Sc3Ge5 (Fdd2) was studied in r²SCAN, where its interband contribution to ε2 at 0.5 eV equals 55, its interband contribution to ε2 at 0.75 eV equals 52, its interband contribution to ε2 at 1 eV equals 39, its interband contribution to ε2 at 1.25 eV equals 36, its interband contribution to ε2 at 1.5 eV equals 30 and its interband contribution to ε2 at 2 eV equals 24.
tetragonal Hf2Ge (I4/mcm) was studied in r²SCAN, where its average Bader volume of Hf equals 18.2 Å³ and its average Bader volume of Ge equals 21.2 Å³.
Within r²SCAN+rVV10, monoclinic NpBi2Rb3Se6 (C2/m) is found to have a rubidium 4p occupation number per atom of 6.0, an occupied Rb 4p band centre relative to the VBM of -11.55 eV, a bismuth 6s occupation number per atom of 2.0, an occupied Bi 6s band centre relative to the VBM of -10.74 eV, a bismuth 6p occupation number per atom of 2.2 and a neptunium 6d occupation number per atom of 1.9.
Within r²SCAN+rVV10, RbTl2F3 (Pmc21) is found to have an in-plane conduction-band effective mass of 0.38 m_e, a density of states effective mass for electrons of 0.62 m_e, a conduction band effective density of states Nc at 300 K of 1.2e+19 cm⁻³, a gap to the next-higher conduction band of 1.42 eV, a hole effective mass of 1.9 m_e and a hole mass mh along the layers of 1.4 m_e.
CaY5Te6 (C2/m) was studied in r²SCAN+rVV10, where its bulk modulus B equals 64 GPa.
Within r²SCAN, tetragonal AlAuCu2 (P4/mmm) is found to have a plasma frequency of 8.82 eV, a square root of the mean-square Fermi velocity of 12.0 ×10⁵ m/s, a bulk resistivity × electron mean free path of 7.65 ×10⁻¹⁶ Ω m², a lowest plasma frequency ωp of 8.58 eV, a maximum plasma energy ħω_p of 8.94 eV and a ρλ along the most favorable axis of 7.52 ×10⁻¹⁶ Ω m².
Within r²SCAN, monoclinic Zn4Pd2Hf3 (C2/m) is found to have a reflectance at 450 nm of 55 %, a reflectance at 550 nm of 60 %, a reflectance at 633 nm of 57 % and a reflectance at 650 nm of 57 %.
monoclinic Ga4Ag5Ba2 (C2/m) was studied in r²SCAN, where its E_form equals -0.21 eV/atom.